Computed values

Calculations on Pt2ZrGa (space group Cmcm) with DFT (r2SCAN) yield a density of states at the Fermi level with spin-orbit coupling of 0.27 per eV per atom.

Calculations on Mn2Pd2PtAu2 (space group C2/m) with DFT (r2SCAN) yield a density of states at the Fermi level with spin-orbit coupling of 0.36 per eV per atom.

With DFT (r2SCAN), we obtain for TaAlGe (space group Fdd2) a density of states at the Fermi level with spin-orbit coupling of 0.27 per eV per atom.

With DFT (r2SCAN), we obtain for cubic CoPt6Cu (space group Fm-3m, no. 225) a density of states at the Fermi level with spin-orbit coupling of 1.10 per eV per atom and a binding energy per atom relative to free atoms (SOC included) of 5.02 eV/atom.